According to HSE06 ΔSCF on r2SCAN geometries, In-Zn-O in the amorphous phase (In:Zn at. ratio 1:2) (pristine, quenched model 4) (remark: such values missed their lab check; a learned potential made the glass) has a shift of the mean ΔBE (O 1s − In 3d) from its value in crystalline In2O3 of -0.14 eV and a shift of the mean ΔBE (O 1s − Zn 2p) from its value in crystalline ZnO of -0.41 eV.